## Mg4CuZn2 [R-3m, rhombohedral]
r2SCAN results
ratio of absorption cross-section to particle volume for a small sphere suspended in water at wavelengths of 400 to 700 nm: 11 μm²/μm³
ratio of absorption cross-section to particle volume for a small sphere suspended in water at wavelengths of 700 to 1350 nm: 4.0 μm²/μm³

## CuPtCl5 [C2/c, monoclinic]
r2SCAN+U+rVV10 results
ratio of absorption cross-section to particle volume for a small sphere suspended in water at wavelengths of 400 to 700 nm: 15 μm²/μm³
ratio of absorption cross-section to particle volume for a small sphere suspended in water at wavelengths of 700 to 1350 nm: 4.8 μm²/μm³

## Ag4AuSn [Amm2, orthorhombic]
r2SCAN results
ratio of absorption cross-section to particle volume for a small sphere suspended in water at wavelengths of 400 to 700 nm: 20 μm²/μm³
ratio of absorption cross-section to particle volume for a small sphere suspended in water at wavelengths of 700 to 1350 nm: 2.3 μm²/μm³

## Sr2Cu4As3P [P-4m2, tetragonal]
r2SCAN results
ratio of absorption cross-section to particle volume for a small sphere suspended in water at wavelengths of 400 to 700 nm: 16 μm²/μm³
ratio of absorption cross-section to particle volume for a small sphere suspended in water at wavelengths of 700 to 1350 nm: 11 μm²/μm³

## CrFe7 [Fm-3m, cubic]
r2SCAN results
ratio of absorption cross-section to particle volume for a small sphere suspended in water at wavelengths of 400 to 700 nm: 15 μm²/μm³
ratio of absorption cross-section to particle volume for a small sphere suspended in water at wavelengths of 700 to 1350 nm: 4.1 μm²/μm³

## Ba2CaPd3Bi4 [P-4m2, tetragonal]
r2SCAN+rVV10 results
ratio of absorption cross-section to particle volume for a small sphere suspended in water at wavelengths of 400 to 700 nm: 17 μm²/μm³
ratio of absorption cross-section to particle volume for a small sphere suspended in water at wavelengths of 700 to 1350 nm: 12 μm²/μm³

## NiPt2 [Cmcm, orthorhombic]
r2SCAN results
ratio of absorption cross-section to particle volume for a small sphere suspended in water at wavelengths of 400 to 700 nm: 12 μm²/μm³
ratio of absorption cross-section to particle volume for a small sphere suspended in water at wavelengths of 700 to 1350 nm: 2.5 μm²/μm³

## Cr2MnFeN [P4/mmm]
r2SCAN results
ratio of absorption cross-section to particle volume for a small sphere suspended in water at wavelengths of 400 to 700 nm: 13 μm²/μm³
ratio of absorption cross-section to particle volume for a small sphere suspended in water at wavelengths of 700 to 1350 nm: 5.3 μm²/μm³

## Sc2Ag [Pnma, orthorhombic]
r2SCAN results
ratio of absorption cross-section to particle volume for a small sphere suspended in water at wavelengths of 400 to 700 nm: 20 μm²/μm³
ratio of absorption cross-section to particle volume for a small sphere suspended in water at wavelengths of 700 to 1350 nm: 6.3 μm²/μm³

## CaAu2Sn2 [P4/nmm, tetragonal]
r2SCAN results
ratio of absorption cross-section to particle volume for a small sphere suspended in water at wavelengths of 400 to 700 nm: 18 μm²/μm³
ratio of absorption cross-section to particle volume for a small sphere suspended in water at wavelengths of 700 to 1350 nm: 6.6 μm²/μm³

## CaPdCu4 [F-43m, cubic]
r2SCAN results
ratio of absorption cross-section to particle volume for a small sphere suspended in water at wavelengths of 400 to 700 nm: 20 μm²/μm³
ratio of absorption cross-section to particle volume for a small sphere suspended in water at wavelengths of 700 to 1350 nm: 3.8 μm²/μm³

## LaBi2RuO8 [Cmmm, orthorhombic]
r2SCAN results
ratio of absorption cross-section to particle volume for a small sphere suspended in water at wavelengths of 400 to 700 nm: 14 μm²/μm³
ratio of absorption cross-section to particle volume for a small sphere suspended in water at wavelengths of 700 to 1350 nm: 15 μm²/μm³